When a neutral tungsten vacancy defect (site 1 of 3) in NbW3S2Se6 (space group P1) (24 atoms per supercell, pure elements as reference) is calculated with DFT (PBEsol) (remark: doubtful: it includes the strain energy of another functional's geometry), the defect formation energy is 4.8 eV.
We ran PBE+D3(BJ) on WMoSe4 (space group Pmma) and found that its volume is 20 Å³/atom.